Computed values

We ran a learned potential, quasi-harmonic to first order, on a structure that the potential relaxed and DFT didn't on NbV₂P in P4₂/mmc and found that its αc (300 K, MLIP) is 12.4 ppm/°C.
We ran a learned potential, quasi-harmonic to first order, on a structure that the potential relaxed and DFT didn't on A15 Zr₃Sn and found that its αc (300 K, MLIP) is 9.9 ppm/°C.
We ran a learned potential, quasi-harmonic to first order, on a structure that the potential relaxed and DFT didn't on TbPdIn in P-62m and found that its αc (300 K, MLIP) is 12.1 ppm/°C.
We ran a learned potential, quasi-harmonic to first order, on a structure that the potential relaxed and DFT didn't on W2Te3O15 in R-3c and found that its αc (300 K, MLIP) is 1.6 ppm/°C.
When Pd₃Ga in I4/mcm is calculated with a learned potential, quasi-harmonic to first order, on a structure that the potential relaxed and DFT didn't, the αc (300 K, MLIP) is 8.3 ppm/°C.
When K₂Na₇Lu₃Si₆O₂₁ in P6₃/m is calculated with a learned potential, quasi-harmonic to first order, on a structure that the potential relaxed and DFT didn't, the αc (300 K, MLIP) is 7.9 ppm/°C.
We ran a learned potential, quasi-harmonic to first order, on a structure that the potential relaxed and DFT didn't on La4Ga3 in I-43d and found that its αc (300 K, MLIP) is 12.2 ppm/°C.
We ran a learned potential, quasi-harmonic to first order, on a structure that the potential relaxed and DFT didn't on TaRhGe in Pnma and found that its αc (300 K, MLIP) is 8.7 ppm/°C.
We ran a learned potential, quasi-harmonic to first order, on a structure that the potential relaxed and DFT didn't on LaRh5Pd2In9 in Amm2 and found that its αc (300 K, MLIP) is 11.1 ppm/°C.
When Pd₂Cu₃Zn₄In in R-3m is calculated with a learned potential, quasi-harmonic to first order, on a structure that the potential relaxed and DFT didn't, the αc (300 K, MLIP) is 16.5 ppm/°C.
When CuCrO2 in R-3m is calculated with a learned potential, quasi-harmonic to first order, on a structure that the potential relaxed and DFT didn't, the αc (300 K, MLIP) is 1.4 ppm/°C.
We ran a learned potential, quasi-harmonic to first order, on a structure that the potential relaxed and DFT didn't on Mg₂Ir₅B₂As in P4/mbm and found that its αc (300 K, MLIP) is 16.2 ppm/°C.
We ran a learned potential, quasi-harmonic to first order, on a structure that the potential relaxed and DFT didn't on NiAlSi₂P₄ in I-42m and found that its αc (300 K, MLIP) is 2.8 ppm/°C.
When MgPd₃ in Pm-3m is calculated with a learned potential, quasi-harmonic to first order, on a structure that the potential relaxed and DFT didn't, the αc (300 K, MLIP) is 12.3 ppm/°C.
When Tb₃ZnTl₂ in P-3m1 is calculated with a learned potential, quasi-harmonic to first order, on a structure that the potential relaxed and DFT didn't, the αc (300 K, MLIP) is 13.0 ppm/°C.
We ran a learned potential, quasi-harmonic to first order, on a structure that the potential relaxed and DFT didn't on Mg3Rh5Si2 in P4/mbm and found that its αc (300 K, MLIP) is 13.7 ppm/°C.